Simulation summary

According to PBE0-D3(BJ) on r2SCAN+rVV10 geometries, the reaction Si-O + HBr → Si-Br + H-O of one molecule with one Si-O bond in methyl-terminated OSG (SiCOH) with Me/Si ≈ 0.67 (Si₂₇C₁₈O₄₅H₅₄ cell) (one bond selected for low E_TS, r = 1.63 Å, θ(Si–O–Si) = 140°, nearest neighbors of attacked Si: 3 O and 1 C, of leaving O: 2 Si) (remark: the same calculation in r2SCAN+rVV10 missed its lab check on reaction energies; the glass is a bond-switching model) has an overall reaction energy from the free gas molecule and guest-free glass to the product (negative if downhill) of -0.20 eV.
At the DFT-r2SCAN level, an O atom (of a hydroxyl; neighbours Ga at 1.88 Å (which has 4 O), Zn at 2.28 Å (5 O), In at 2.31 Å (3 O); H at 1.021 Å; 1.02 Å from the defect) at interstitial H (charge -1; as a hydroxyl; nearest metals Ga at 2.3 Å, Ga at 2.5 Å, Zn at 2.8 Å, In at 2.9 Å and In at 3.0 Å) in amorphous InGaZnO₄ (a-InGaZnO₄) (remark: not checked against measurements; a learned potential made the glass; it may ionize in a larger cell; metals trap two of the electrons, and in HSE06 such forms are almost never as stable as charge +1; includes a lasting rearrangement of the glass; without the cell's charged background, about 0.2 eV higher per unit of positive charge; with the core hole its sign may differ) shows an O 1s XPS binding energy shift (initial-state approximation) referenced to the mean of all O sites in the defect-free film of 0.76 eV and an initial-state O 1s core-level binding energy shift relative to the same atom in the defect-free structure of 0.43 eV.
At the rev-vdW-DF2 level, C in place of one Ni atom in the top plane of the ferromagnetic Ni(100) surface (relaxed C position: off-site) shows a C z-coordinate relative to the top atoms of the clean slab (positive towards vacuum) of 0.21 angstrom, a Δr(C) relative to the lattice site of 1.82 angstrom, a d_min(C–Ni) of 1.79 angstrom, a Bader charge on C of -0.57 e, a change in the slab's magnetic moment of -2.8 μB and a greatest distance moved by a host atom of 0.16 angstrom.
According to r2SCAN+rVV10, the reaction O-H* + SiMe3(NMe2) → O-SiMe3* + HNMe2 (SiMe3(NMe2) = (dimethylamino)trimethylsilane) on OH-terminated amorphous Al₂O₃ (7.2 OH nm⁻²) (1.11 nm² of surface per supercell) (remark: not checked against measurements; one patch of a glass that a learned potential made; the slab has a lower form) has a reaction energy including product desorption, relative to the separated reactants of -1.04 eV.
At the PW6B95-D3(BJ)//ωB97X-D3(BJ) level, the gas-phase silylation reaction Hf(CH₃O)₄ + SiH₄ → Hf(CH₃O)₃(SiH₃) + CH₃OH (remark: not checked against measurements; the saddle lies below the separated products) shows a Δ‡H at 298 K (singlet PES, referenced to separated reactants) of 147.4 kJ mol⁻¹.
According to r2SCAN+rVV10, tricarbonyl(trimethylenemethane)ruthenium adsorbed on a full inhibitor layer of 3-hexyne (bound by hexyne → C6H9* + ½ H2; 3.4 per nm²) on W(110) (clean surface) (1.48 nm² of surface per supercell) (remark: not checked against measurements) has a non-dissociative adsorption energy (negative if bound) of -0.50 eV.
At the RPBE on rescaled r2SCAN geometries level, an unsupported 0.43-nm-thick nanosheet with (100) faces, made of nickel monoaluminide (NiAl) (space group Pm3̄m) (3 atomic layers, Al-terminated on both sides, T = 300 K, transport along [010]) (remark: not checked against measurements) shows a width-normalised ballistic conductance for a chemical potential shift of -0.2 eV of 7.06 G₀/nm, a width-normalised ballistic conductance for a chemical potential shift of -0.1 eV of 7.73 G₀/nm, a width-normalised ballistic conductance for a chemical potential shift of +0.1 eV of 8.26 G₀/nm and a width-normalised ballistic conductance for a chemical potential shift of +0.2 eV of 8.70 G₀/nm.
At the r2SCAN+rVV10 level, a freestanding (010)-oriented ZrO₂ thin film 6 cation layers thick, cut from the ferroelectric orthorhombic Pca2_1 phase (polar direction c, at the film's own equilibrium in-plane lattice, areas of the bulk-truncated cell, no surface passivation) (remark: not checked against measurements) shows a lower principal in-plane strain from the bulk's lattice (positive if tensile) of -0.71 %, a higher principal in-plane strain from the bulk's lattice (positive if tensile) of 1.16 % and an energy gained by relaxing the in-plane lattice of 4.6 meV per cation.
At the PBEsol ΔSCF on r2SCAN+rVV10 geometries level, a C atom (in a molecule with no bond to the surface; bonded to 2 H, C and Si) of intact adsorbed (3-aminopropyl)triethoxysilane on amorphous SiO₂ with a surface OH density of 4.1 nm⁻² (adsorption density 0.69 nm⁻²) (remark: not checked against measurements; one small patch, and a learned potential made the glass; the surface is metastable, as it has a lower form) shows a core-level C 1s binding-energy shift (relative to C bonded to 2 H, C and Si in gaseous APTES) of 0.55 eV.
According to PBEsol on r2SCAN geometries, an extra W atom in amorphous Ti35Al15N50 (relaxed from the largest voids, mean over sites) (remark: not checked against measurements; a learned potential made the glass) has a formation energy in the W-rich limit (bulk W reference) of 1.15 eV.
According to scalar-relativistic r2SCAN, an isolated pair of neutral Fe and Cu atoms (lowest electronic state found, the interaction energy over the bare nuclei's repulsion) (remark: not checked against measurements) has an interatomic screening function at 0.6 Å separation of 0.0340, an interatomic screening function at 0.7 Å separation of 0.0223, an interatomic screening function at 0.8 Å separation of 0.0152, an interatomic screening function at 0.9 Å separation of 0.0104, an interatomic screening function at 1 Å separation of 0.00701 and an interatomic screening function at 1.1 Å separation of 0.00469.
According to unimolecular rate theory on r2SCAN-D4//PBE0-D3(BJ), gaseous Si(CH3)3(OH) (10 Pa in 100 Pa of N2) (remark: the same calculation in ωB97M-V missed its lab check on main-group rates; faster routes may be missing) has a log10(total rate constant/s⁻¹) for single-step unimolecular thermal decomposition at 100 °C of -21.3, a log10(total rate constant/s⁻¹) for single-step unimolecular thermal decomposition at 200 °C of -14.1, a log10(total rate constant/s⁻¹) for single-step unimolecular thermal decomposition at 300 °C of -9.4, a log10(total rate constant/s⁻¹) for single-step unimolecular thermal decomposition at 400 °C of -6.0 and a T_dec (total one-step unimolecular decomposition rate = 0.01 s⁻¹) of 580 °C.
According to DFT-HSE06, a nearest-neighbor V_N–V_Si pair in disilicon dinitride oxide (Si₂N₂O) (space group Cmc2₁) (charge +1, spin 1, about C1 symmetry, nucleus: N with 1 N at 1.40 Å and 2 Si at 1.82 to 1.95 Å, 5.05 Å from the atom with the most spin) (remark: the sign means little, as η is near 1) has an e²Qq/h (¹⁴N) of 4.05 MHz and a quadrupole asymmetry parameter of 0.94.
At the DFT-r2SCAN level, Al-terminated L12 Al3Sc(100) with one adsorbed C atom per cell (134 Å² surface cell) (remark: not checked against measurements) shows a k∥-conserving fraction of electron reflection of 0.50 and a fraction of electrons undergoing interband reflection of 0.26.
According to scalar-relativistic MP2, an isolated pair of neutral Be and Sr atoms (lowest electronic state found, spin-unrestricted) (remark: unlike r2SCAN's) has a net number of unpaired electrons at 0.3 Å of 2.
According to rev-vdW-DF2, AlH(CH₃)Cl(ads) → AlH(CH₃)(ads) + Cl(ads) on Al-terminated γ-TiAl(110) (remark: this method puts whole depositions too far uphill) has a Δ_rE for separately adsorbed species of 0.18 eV.